DFT results

We ran DFT-PBEsol on InAlO<sub>3</sub> in P6<sub>3</sub>/mmc and found that its lattice parameter a is 3.256 angstrom, its cell parameter along the c axis is 11.91 angstrom, its volumetric mass density is 5.767 g/cm^3, its average nearest-neighbor distance ⟨d<sub>NN</sub>⟩ is 1.940 angstrom, its smallest first-neighbour distance of aluminum is 1.880 angstrom and its d<sub>max</sub> from Al to its first coordination shell is 1.884 angstrom.

We ran DFT-r2SCAN on NaLa2FeO6 in R-3 and found that its lattice parameter a is 5.676 angstrom, its cell parameter along the c axis is 13.17 angstrom, its volumetric mass density is 6.134 g/cm^3 and its average nearest-neighbor distance ⟨d<sub>NN</sub>⟩ is 1.995 angstrom.

We ran DFT-PBE on Cu<sub>2</sub>In<sub>2</sub>Se<sub>3</sub>S in C2 and found that its lattice parameter a is 13.00 angstrom, its b is 5.784 angstrom, its cell parameter along the c axis is 5.788 angstrom, its volumetric mass density is 5.330 g/cm^3, its average nearest-neighbor distance ⟨d<sub>NN</sub>⟩ is 2.415 angstrom and its lattice parameter β (conventional cell) is 116.4 degrees.

When Al<sub>8</sub>BC<sub>5</sub> in R-3m (+1.6% uniaxial strain parallel to [0001]) is calculated with DFT-PBEsol, the lattice parameter a is 3.357 angstrom, the cell parameter along the c axis is 51.36 angstrom, the volumetric mass density is 2.849 g/cm^3, the average nearest-neighbor distance ⟨d<sub>NN</sub>⟩ is 1.994 angstrom, the smallest first-neighbour distance of carbon is 1.941 angstrom and the d<sub>max</sub> from C to its first coordination shell is 2.226 angstrom.